Within GGA-PBEsol, the band of the Si-O stretch of OH bonded to Si (mixed with the motion of the slab's own bonds; 2 modes per cell) at the reacting site after the step O-HfCl3* + tBuOH → O-HfCl2(OtBu)* + HCl (earlier: HfCl4 binds at O-H and loses Cl as HCl) on hydroxylated α-cristobalite SiO$_{2}$(101) (single silanols, 4.9 OH/nm²) (cell area 1.6 nm²) (remark: the product may have lower forms) is found to have a mean length of the stretching bonds of 1.621 Å.